Calculated properties

At the GGA-PBEsol level, In6Sn (C2/m) shows a shortest Sn–neighbor distance in the first coordination shell of 3.232 Å and a largest Sn–ligand distance in the first coordination shell of 3.435 Å. According to GGA-PBE, Sn5Ge3Si2 (Cm) has a shortest Sn–neighbor distance in the first coordination shell of 2.634 Å and a largest Sn–ligand distance in the first coordination shell of 2.864 Å. At the r²SCAN level, SnSi3O8 (C2/m) shows a shortest Sn–neighbor distance in the first coordination shell of 2.000 Å and a largest Sn–ligand distance in the first coordination shell of 2.036 Å. At the GGA-PBE level, AuCu3Sn4 (P2/m) shows a shortest Sn–neighbor distance in the first coordination shell of 2.687 Å and a largest Sn–ligand distance in the first coordination shell of 2.863 Å. According to r²SCAN, Si4GeSn3 (P2) has a shortest Sn–neighbor distance in the first coordination shell of 2.579 Å and a largest Sn–ligand distance in the first coordination shell of 2.729 Å. According to PBE+D3(BJ), Sn4S3Se5 (Cm) has a shortest Sn–neighbor distance in the first coordination shell of 2.593 Å and a largest Sn–ligand distance in the first coordination shell of 2.724 Å. According to GGA-PBEsol, SnGe2 (C2/m) has a shortest Sn–neighbor distance in the first coordination shell of 2.627 Å and a largest Sn–ligand distance in the first coordination shell of 2.815 Å. At the GGA-PBE level, SnGeO4 (P21/c) shows a shortest Sn–neighbor distance in the first coordination shell of 2.060 Å and a largest Sn–ligand distance in the first coordination shell of 2.098 Å. At the r²SCAN level, ZrWSn2S8 (C2/m) shows a shortest Sn–neighbor distance in the first coordination shell of 2.595 Å and a largest Sn–ligand distance in the first coordination shell of 2.623 Å. At the GGA-PBEsol level, SnSi11 (Cm) shows a shortest Sn–neighbor distance in the first coordination shell of 2.500 Å and a largest Sn–ligand distance in the first coordination shell of 2.548 Å. According to GGA-PBEsol, SnGeTe2 (Cm) has a shortest Sn–neighbor distance in the first coordination shell of 3.047 Å and a largest Sn–ligand distance in the first coordination shell of 3.223 Å. According to r²SCAN, Ge9SnSi2 (Cm) has a shortest Sn–neighbor distance in the first coordination shell of 2.574 Å and a largest Sn–ligand distance in the first coordination shell of 2.605 Å. At the LDA level, ZrSnHf2Si2O12 (C2) shows a shortest Sn–neighbor distance in the first coordination shell of 1.917 Å and a largest Sn–ligand distance in the first coordination shell of 1.917 Å. According to r²SCAN, Pb3Sn2S5 (C2/m) (applied [100]–[010] shear of +3.38%) (remark: doubtful: the cells may differ in a second way, such as a distortion that only some of them made, so their differences needn't come from the stated change) has a shortest Sn–neighbor distance in the first coordination shell of 2.634 Å. According to PBE+D3(BJ), SnGeS4 (P2/m) has a shortest Sn–neighbor distance in the first coordination shell of 2.555 Å and a largest Sn–ligand distance in the first coordination shell of 2.557 Å. At the GGA-PBE level, Ag2Cu3InSn2 (Pm) shows a shortest Sn–neighbor distance in the first coordination shell of 2.734 Å and a largest Sn–ligand distance in the first coordination shell of 3.093 Å.